First-principles data

According to harmonic transition-state theory on r2SCAN+rVV10//rev-vdW-DF2, the reaction SiH3CH3* → CH3* + SiH3* on Si-terminated MnP-type RhSi(011) (axes b < a < c) precovered with 20.2 Rh per nm² (1.58 nm² cell) (remark: the same calculation in rev-vdW-DF2 missed its lab check on clean surfaces' barriers; the path may rise further; only an estimate, as no saddle converged; further bonds break past the saddle) has a log10 of the backward rate constant in s⁻¹ (300 °C, per site at unit coverages) of -2.2 and a log10 of the reaction probability per collision from the gas (300 °C) of 0.0.
According to r2SCAN, an O atom (bonded to 1 In and 2 Ga; to 2 In and 2 Ga without the defect; 3.24 Å from the defect) at interstitial H (charge +1; as a hydroxyl; nearest metals Ga at 2.3 Å, In at 2.8 Å, Ga at 3.0 Å, Zn at 3.1 Å and Ga at 3.2 Å) in a-In–Ga–Zn–O with cation ratio In:Ga:Zn = 1:4:1 (remark: not checked against measurements; a learned potential made the glass; includes a lasting rearrangement of the glass; without the cell's charged background, about 0.2 eV higher per unit of positive charge; with the core hole its sign may differ) has an initial-state O 1s binding-energy shift (relative to its element's mean in the defect-free film) of 0.53 eV and an initial-state O 1s binding-energy shift (relative to the same atom without the defect) of -0.10 eV.
At the r2SCAN level, Sr on Al's site in Al8SbAs7 in F-43m (an ordered alloy, on the 16e site with 4 As neighbours at a mean 2.48 Å) shows a Bader charge of the Sr atom (defect charge -1) of 1.41 e.
At the rev-vdW-DF2 on r2SCAN+rVV10 geometries level, one H2O molecule in amorphous SnO2 (at one cell's lowest site, centred 1.99 Å from the nearest atom of the undisturbed glass, closest contact H to O 1.45 Å) (remark: not checked against measurements; a learned potential made the glass; for the intact gas, which may also react with the glass) shows a solution energy (from the free gas, negative if bound) of 0.19 eV.
At the PBEsol ΔSCF on r2SCAN+rVV10 geometries level, an N atom (bonded to 2 C and Si, and to Al of the surface; N-C 1.50 Å, N-Si 1.82 Å, N-surface Al 2.10 Å) of intact adsorbed SiMe2(NMe2)2 on Al2O3 (amorphous, 7.2 surface F per nm²) (coverage 0.90 per nm²) (remark: not checked against measurements; one small patch, and a learned potential made the glass; the surface is metastable, as it has a lower form) shows a core-level N 1s binding-energy shift (relative to N bonded to 2 C and Si in gaseous SiMe2(NMe2)2) of 2.85 eV.
At the TASK on r2SCAN geometries level, antimony-doped Zn2SnO4 (P4122) (Sb on 3.12% of Zn sites, 7.7 × 10²⁰ Sb atoms per cm³) (periodic array of neutral dopants, site beside 4 O, at the undoped r2SCAN lattice, site symmetry 2, no spin-orbit coupling) (remark: not checked against measurements; the Fermi level is uncertain) shows a Fermi level above the conduction band edge of 0.727 eV.
According to TASK, a Si vacancy near the interface of Si2N2O on Si(001) (2.3 Å into the Si from interface 1, at a site bonded to 4 Si) (remark: one site in one model; a nearby site is lower; a lower state of another sort isn't counted; includes a wider rearrangement of the stack; not converged with the cell's size; the same calculation in HSE06 missed its lab check) has an effective correlation energy U (charge +1) of 0.62 eV and an effective correlation energy U (charge -1) of -0.46 eV.
At the r2SCAN level, Be on Ga's site next to P on N's site in wurtzite GaN in P63mc (charge 0, Cs symmetry, local vibrational mode: the 4th highest of 6, in a phonon gap) (remark: its lab check passed, but had no case like this) shows a harmonic wavenumber of 419 cm-1.
According to RPBE on r2SCAN geometries, Pt on Ta's site in amorphous Ta50Si20N30 (mean over sites) (remark: not checked against measurements; a learned potential made the glass; sites were chosen for an easy hop of the host's atom) has a binding energy to a neighbouring Ta vacancy (positive if they attract) of 0.19 eV.
At the HSE06 level, a Zr atom (bonded to 6 O at 2.01 to 2.47 Å; 4.5 Å from the defect's centre; 6.1 Å into the amorphous Hf0.5Zr0.5O2 from the interface) at interstitial H (charge -1; 3.0 Å into the amorphous Hf0.5Zr0.5O2 from the interface) in a stack of a-Hf0.5Zr0.5O2/a-SiO2 stack (remark: one small model of the interface) shows an intrinsic-atomic-orbital (IAO) charge of Zr (ground state) of 1.62 e.
According to PBEsol + non-self-consistent spin-orbit coupling on rescaled r2SCAN geometries, a free-standing [100] NW (diameter 0.92 nm) of Ru2Al3 in I4/mmm, tetragonal (15 atoms per repeat, as Al9Ru6) has a density of states at the Fermi level of 0.444 states/(eV atom).
At the PBEsol level, defective BaZrO3 in the perovskite structure with 1 O vacancy and 2 Zr-site Y per 8 f.u. (lowest arrangement found, stress-free, space group Pmm2, pseudocubic axes a ≤ b ≤ c) (remark: the same calculation in PBEsol on the r2SCAN+rVV10 structure missed its lab check) shows an optical permittivity along a of 4.78, an optical permittivity along b of 4.71 and an optical permittivity along c of 4.79.
At the optB88-vdW on rev-vdW-DF2 geometries level, an ordered monolayer of the phosphonic acid C6H6F9O3P (R-PO(OH)2 → RPO3H* + ½ H2, R = 1H,1H,2H,2H-perfluorohexyl) on bare Ir(111) (2.24 molecules per nm², 1 per cell) (remark: not checked against measurements; noisy by about 0.05 eV) shows a work function of the uncoated surface of 5.78 eV.
At the HSE06//r2SCAN+rVV10 level, the removal of one surface atom as CCl4(g) on initially bare 4H-SiC(11-20), after adsorbing 7.5 HCl per nm² (1.07 nm² cell) (remark: not checked against measurements; an upper bound) shows a removal energy (at the easiest site found, with any ligands taken from the surface) of 13.22 eV.
According to rev-vdW-DF2, SiH2I2(ads) → SiHI2(ads) + H(ads) over Cl-precovered (7.2 per nm²) Ru/Si-terminated RuSi(110) of the CsCl type (0.97 nm² cell) (remark: not checked against measurements; the layer rearranges into a higher form than its reference, and a lower one may exist; an adsorbed state may be short-lived) has a reaction energy (each species adsorbed separately) of 0.00 eV.
According to DD-PBE0 on HSE06 geometries, Ge on Al's site next to a vacancy of Al in wurtzite AlN in P63mc (charge +1, spin 3/2, about Cs symmetry, nucleus: Al with 4 N at 1.87 to 1.88 Å, 1.88 Å from the atom with the most spin, mean of 2 alike) has a net spin on the atom (in its Voronoi cell) of 0.001 electrons.
According to RPBE, AlSb in F-43m (in tension along [111], other stresses relaxed) has a true tensile stress (at 1% tensile strain) of 0.85 GPa, a true tensile stress (at 2.5% tensile strain) of 2.09 GPa, a true tensile stress (at 5% tensile strain) of 4.03 GPa, a true tensile stress (at 7.5% tensile strain) of 5.73 GPa, a true tensile stress (at 10% tensile strain) of 7.14 GPa and a true tensile stress (at 12.5% tensile strain) of 8.17 GPa.
According to r2SCAN, an unsupported (100) film with a thickness of 1.1 nm, made of CuAl2 in I4/mcm, tetragonal (11 atomic layers, both faces Al-terminated and cut 1.09 Å above the next Al layer, with 3.5 H atoms/nm² adsorbed in an ordered layer on the top face, 300 K, current along [001]) (remark: not checked against measurements; partly reconstructed from the ideal cut) has a ballistic conductance per width (Fermi level shifted by -0.2 eV) of 11.1 G₀/nm, a ballistic conductance per width (Fermi level shifted by -0.1 eV) of 11.9 G₀/nm, a ballistic conductance per width (Fermi level shifted by +0.1 eV) of 10.1 G₀/nm and a ballistic conductance per width (Fermi level shifted by +0.2 eV) of 9.75 G₀/nm.
According to HSE06, O vacancy decorated with 2 F atoms near the amorphous HfO2/amorphous InGa3Zn2O8 interface (6.3 Å into the amorphous InGa3Zn2O8 from interface 1) (remark: one site in one model; a nearby site is lower; a lower state of another sort isn't counted; a lower structure may be missing; not checked against measurements) has a binding energy (positive if bound) relative to 2 separate atoms of interstitial F 5.4 Å into the amorphous InGa3Zn2O8 (Fermi level at the VBM of amorphous InGa3Zn2O8) of 3.55 eV and a binding energy (positive if bound) relative to 2 separate atoms of interstitial F 5.4 Å into the amorphous InGa3Zn2O8 (Fermi level at mid-gap of amorphous InGa3Zn2O8) of 3.55 eV.
At the rev-vdW-DF2 level, the band of the antisymmetric C-H stretch of CH3 bonded to N (the higher in wavenumber of 2 such; 4 modes per cell) at the reacting site after the step O-SiMe3* + SiH(NMe2)3 → O-SiH(NMe2)2* + SiMe3(NMe2) (earlier: SiMe3(NMe2) binds at O-H and loses NMe2 as HNMe2) on (101) surface of α-cristobalite SiO2 with 4.9 Q³ silanols/nm² (1.6 nm² cell) (remark: such values missed their lab check in r2SCAN+rVV10; the product may have lower forms) shows a harmonic wavenumber (intensity-weighted mean) of 3020 cm-1.
At the r2SCAN level, a Ga atom (bonded to 4 O; to 5 O without the defect; 3.70 Å from the defect) at interstitial H (charge +1; as a hydroxyl; nearest metals Ga at 2.4 Å, In at 2.6 Å, In at 2.7 Å, In at 2.9 Å and Ga at 3.1 Å) in amorphous indium-gallium oxide (1:2 In:Ga) (remark: such values missed their lab check; a learned potential made the glass) shows a quadrupole coupling C_Q of ⁷¹Ga of -12.7 MHz and a field-gradient asymmetry η of 0.78.
At the HSE06-D3(BJ)//r2SCAN+rVV10 level, the reaction Ba(NMe2)* + F* → Ba vacancy + BaF(NMe2)(g) at a top Ba atom (originally bonded to 7 F) on (111) BaF2 surface (1.48 nm² cell) (remark: not checked against measurements) shows a desorption energy of the etch product of 5.42 eV.
According to RPBE at r2SCAN's lattice, a H interstitial (H_i) in quartz-type GeO2 (charge +1, C1 symmetry, local vibrational mode: the 2nd highest of 3, a bend or wag of H across its bond to O) has a harmonic wavenumber of 1219 cm-1.
At the r2SCAN level, Zr on the Hf site (Zr_Hf) in HfN in Fm-3m, cubic (remark: not checked against measurements) shows a solution energy (against bulk Zr and bulk Hf) of -0.18 eV.